Calculated properties

[r2SCAN+U] Ag₁₁V₁₂O₃₆ (C2): formation energy = -1.74 eV per atom